| Formula | Case | Theory | Remark | Isotropic ⁶⁹Ga hyperfine interaction A_iso [MHz] | ⁶⁹Ga principal HFCC (smallest in magnitude) [MHz] | ⁶⁹Ga hyperfine tensor eigenvalue of second-largest magnitude [MHz] | Principal ⁶⁹Ga HFCC (largest in magnitude) [MHz] |
|---|---|---|---|---|---|---|---|
| glassy Ga₂O₃ | Ga atom (neighbours O at 1.81, 1.85, 1.86 and 1.86 Å; nearest metal Ga at 2.76 Å; 4.61 Å from the defect) at an O vacancy holding one H (charge 0; as H on metal; the missing O was bonded to 3 Ga; nearest metals Ga at 1.7 Å, Ga at 2.5 Å, Ga at 2.7 Å, Ga at 3.2 Å and Ga at 3.7 Å) | HSE06 on r2SCAN geometries | not checked against measurements; a learned potential made the glass; this method's Ga and In couplings were 30 to 70% too small in two measured radicals; the isotropic part lacks core polarization; this form is never the stable one in HSE06 | 32.5 | 30.5 | 30.7 | 36.3 |